DFT results

compound; space group; system; theory; remark; result
Hf1 N3 Y2; Immm; hydrogen interstitial (Hᵢ); r2SCAN meta-GGA; -; "binding energy of one added H atom -0.84 eV; volume that one added H atom takes up 3.9 Å³; change of the cell's net moment with one H atom added 0.00 μB"
Al2 Mn1 Si1; P4₂/mnm; elements: metals; r2SCAN meta-GGA; -; energy of the cheapest swap of two unlike atoms 0.45 eV
Ge2 Ta1 Ti2; P4/mbm; (221) slab; r2SCAN meta-GGA; -; work function 4.25 eV
PtGa; P4/mmm; (211) surface; r2SCAN meta-GGA; perhaps lowered by a distortion; surface energy 0.53 J/m²
Dy1 O3 V1; Pnma; -; r2SCAN+U; -; "shear modulus 95 GPa; Young's modulus 246 GPa"
rock-salt magnesium monoxide; -; -; r2SCAN+U, scaled to measurement; -; energy of Mn²⁺'s emission from r2SCAN+U 1.67 eV
CuGaTeS; Cc; (110) surface; r2SCAN meta-GGA; -; surface energy 0.43 J/m²
AgCdGaTe3; Cm; -; r2SCAN with spin-orbit coupling; -; band gap by r2SCAN with spin-orbit coupling 0.22 eV